Calculated properties

Task: estimate the HSE06 hybrid DFT result for monoclinic Cd$_{3}$HgSeS$_{2}$Te (space group No. 8).
Answer: highest zone-centre vibration of the computed cell 261.0 cm⁻¹ and energy of mixing from Cd3HgSe3Te and Cd3HgS3Te in the Cm structure -0.008 meV/atom

Q: What does HSE06 hybrid DFT give for triclinic InCdBiBr$_{5}$Cl (space group No. 1)?
A: The mean distance from Br to its 2 nearest neighbours is 2.833 Å.

Task: estimate the WC result for CrRu2Sn (space group R-3m).
Answer: density of states within about 0.4 eV of the Fermi level 0.469 states/eV per atom and largest spin moment on one atom 2.310 μB

Task: estimate the HISS result for orthorhombic V$_{5}$Cu (space group No. 65).
Answer: lowest optical phonon at the zone centre (negative if imaginary) 73.69 cm⁻¹

Task: estimate the DFT-LDA result for monoclinic PtPdS$_{4}$ (space group No. 14) (on the lattice of PtPdSe4).
Answer: density of states within about 0.4 eV of the Fermi level 0.207 states/eV per atom

Q: What does HISS+SOC give for orthorhombic Pb$_{3}$CdTe$_{4}$ (space group No. 47)?
A: The calculated band gap is 0.00 eV.

Q: What does PET-MAD-S 1.6 (machine-learned potential) give for tetragonal CsRbSr$_{2}$P$_{2}$ (space group No. 99) (remark: without LO-TO splitting)?
A: The highest zone-center phonon frequency is 202 cm-1.

Task: estimate the TM result for Mg2AgAu4 (space group I4/mmm).
Answer: density of states within about 0.2 eV of the Fermi level 0.328 states/eV per atom

Task: estimate the r2SCAN meta-GGA result for rhombohedral GdYIr$_{3}$Ga (space group No. 160) (at 4 GPa) (remark: without LO-TO splitting).
Answer: highest zone-center phonon frequency 281 cm-1

Task: estimate the M06-SX result for chalcopyrite MgSiP2 (space group I-42d) (+3% uniaxial strain along [100], other dimensions held).
Answer: calculated band gap 1.99 eV
In experiments on unstrained MgSiP2 (chalcopyrite, I-42d), the band gap is 2.03 eV.

Task: estimate the HSE06 hybrid DFT result for tetragonal CaTi$_{2}$Ir$_{3}$ (space group No. 123).
Answer: formation energy -0.87 eV/atom

Q: What does SevenNet-0 (machine-learned potential) give for IrAsTe (space group Pmn21) (+2% biaxial strain in the (100) plane, other dimensions held)?
A: The energy relative to the unstrained cell is 13.81 meV/atom and the mean in-plane stress, positive in tension is 4.969 GPa.

Q: What does r2SCAN meta-GGA give for trigonal silver aluminum diselenide (space group No. 156) (+1% uniaxial strain along [1-100])?
A: The energy relative to the unstrained cell is 0.500 meV/atom and the uniaxial stress, positive in tension is 0.781 GPa.

Task: estimate the r2SCAN+rVV10 result for orthorhombic K$_{2}$AuAs (space group No. 63).
Answer: mean electron effective mass 0.29 m_e

Task: estimate the HSE06 hybrid DFT result for tetragonal AgGaSnSe$_{4}$ (space group No. 82).
Answer: calculated smallest direct gap 1.856 eV

Q: What does DFT-LDA give for In2TlAl2Sb5 (space group Imm2) (at 6 GPa)?
A: The volume is 28.8 Å³/atom.